Computed values

rev-vdW-DF2 predicts that an isolated sheet of gray arsenic (R-3m, no. 166) (1 monolayer) has a CBM effective mass of 0.23 mₑ.

PBEsol gives the (100) surface of TaSiAs (P4/nmm) (5.2 Å film) an electronic density of states near the Fermi level (within about 0.2 eV) of 0.814 states/eV per atom.

PBEsol gives wurtzite-derived magnesium germanium nitride an average volume per atom of 12 Å3/atom.

PBE+D3(BJ) predicts that an isolated sheet of InBi2SbTe6 (Cm, no. 8) (2-layer) (remark: doubtful) has an ionization energy of 5.0 eV.

PBEsol gives the (110) surface of fcc Ca (Fm-3m) (13.5 Å film) an electronic density of states near the Fermi level (within about 0.2 eV) of 1.394 states/eV per atom.

HSE06@PBE gives Mo2SSeTe2 (Cm, no. 8) a calculated width of the largest electronic gap close to EF of 0.961 eV and a calculated occupied-unoccupied gap of 0.961 eV.

PBEsol gives a Sn2PbSe3(11-20) slab (P-3m1, no. 164) (film 8.5 angstroms in thickness) an average nearest-neighbor distance ⟨dNN⟩ of 2.775 Å, a z_max − z_min of the slab's atomic positions of 6.405 Å and a minimum interatomic distance of 2.750 Å.

PBE gives the (110) surface of TiTaRu2 (Fm-3m) (8.8 Å film) a calculated band gap Eg of 0.0 eV.

revPBE predicts that a L12 FePd3(111) slab (film 8.8 angstroms in thickness) has a workfunction of 4.7 eV.

PET-OMat-S (machine-learned potential) predicts that GaAl4B7N12 (P3m1, no. 156) has a shear sound speed (polycrystalline) of 6.688 km s⁻¹ and a Debye temperature (elastic) of 1105 K.

r2SCAN+D3(BJ) gives ordered SnS0.5Se1.5 (P-3m1, no. 164) a calculated width of the largest electronic gap close to EF of 0.991 eV and a calculated occupied-unoccupied gap of 0.991 eV.

r2SCAN+SOC gives an As_Si center (site 1 of 4) in Pt3TiSi4 (Pm, no. 6) (1 in every 16 substituted) an electronic density of states near the Fermi level (within about 0.4 eV) of 0.457 states/eV per atom.

PBE+D3(BJ) predicts that a neutral Zn vacancy (site 1 of 4) in MgZn2O3 (P1) (24-atom cell, from the pure elements) (remark: doubtful: it includes the strain energy of another functional's geometry) has an energy of formation of 6.1 eV.

PET-OMat-S (machine-learned potential) predicts that a V_N⁰ center in zinc-blende gallium(III) nitride (F-43m, no. 216) (N-rich limit, 32-atom supercell) has an energy of formation of 2.7 eV.

PBEsol gives GeSi3C3Sn (Cm) (remark: doubtful: the average over energy may be far from the value at the Fermi level itself, and can even change the other way) an electronic density of states near the Fermi level (within about 0.4 eV) of 0.145 states/eV per atom.

LDA predicts that a N_i⁰ center in manganese(II) selenide (MnSe) (C2/m, no. 12) (+2% biaxial (11-20) strain, 36-atom supercell, Se-rich conditions) (remark: doubtful: it includes the strain energy of another functional's geometry) has an energy of formation of 0.9 eV.